First-principles data

Crystal	Symmetry	Case	Functional	Remark	Result
orthorhombic MnP	Pnma	(001) surface, 11.7 Å film	rVV10	-	density of electronic states g(E) within roughly 0.2 eV on either side of the Fermi level 0.581 states/eV per atom; spin polarization ratio near the Fermi energy -33.94 %; highest spin magnetic moment among all atomic sites 2.241 Bohr magnetons
CdZn3S2Se2	Cm	neutral S vacancy (next to 3 Cd and 1 Zn), under +2.4% of biaxial strain in the (11-20) plane (on the ordered crystal's own axes), 32-atom cell, from the pure elements	PET-OMAD-S+D3(BJ) (machine-learned potential)	-	formation energy 2.89 eV
ordered AlP₀.₅As₀.₅(11-20)	P3m1	3.9 Å thick film	LDA	-	surface energy σ 0.79 J m⁻²
ReO3	P6322	V substituting for Re, under +1.5% of biaxial strain in the (0001) plane, 1 in 6	PBEsol	-	substitution energy E_sub -1.45 eV
MoGeSi(110)	I4mm	9.3 Å thick film	PBE	-	electron work function 4.24 eV
Hf3SSe2Te3	P3m1	-	LDA	doubtful: it includes the strain energy of another functional's geometry	formation energy from the elements -1.11 eV atom⁻¹
Bi₂CoAlO₆	Pmm2	neutral O vacancy (V_O) (next to 2 Al), cell size N_atoms = 30	r2SCAN+rVV10	not the ground state	net magnetic moment of the simulation cell (spin only) 10 Bohr magnetons; highest spin magnetic moment among all atomic sites 2.796 Bohr magnetons
1T-LiTiS₂	P-3m1	-	LDA	-	density of electronic states g(E) within roughly 0.4 eV on either side of the Fermi level 0.427 states/eV per atom
ordered Mo₀.₅W₀.₅S₂	-	two-dimensional (2D) nanosheet	PBEsol	-	ionisation energy 5.82 eV
SnPt₂S₆	C2/m	-	rev-vdW-DF2	doubtful	average electron effective mass 0.49 m₀
NiZn	-	(110) film, about 12 Å thick, with Ag for the outermost Zn	LDA	-	theoretical VBM–CBM gap 0.00 eV
TiNbN₂	I4₁/amd	-	PBEsol	-	density of electronic states g(E) within roughly 0.2 eV on either side of the Fermi level 0.452 states/eV per atom